Computed values

1. interstitial C near the interface of SiO2 on the polar faces of 4H-SiC (model 3), 0.6 Å into the amorphous SiO2 from interface 2, the C face, (000-1), of 4H-SiC against SiO2, bonded to 1 C + 1 O at charge +2, bonded to 1 C + 1 H + 1 O + 1 Si at charge -2: HISS (remark: one site in one model; a metastable level in HSE06; includes a wider rearrangement of the stack; the defect moves or rebonds away from this site; a charge may be bound only by the small cell; the same calculation in HSE06 missed its lab check) Et − Ev (-1/-2), 4H-SiC 3.14 eV
2. near-interfacial O_i defect in the Al2O3-on-4H-SiC(0001) structure, 0.4 Å into the amorphous Al2O3 from interface 2, the C face, (000-1), of 4H-SiC against Al2O3, bonded to 1 C + 2 Si at charge +2, bonded to 1 Al + 1 C at charge -2: TASK (remark: one site in one model; a metastable level in HSE06; includes a wider rearrangement of the stack; involves a charge that breaks a bond of the interface's own; not converged with the cell's size; the same calculation in HSE06 missed its lab check) Et − Ev (0/-1), 4H-SiC 0.70 eV, Et − Ev (-1/-2), 4H-SiC 0.37 eV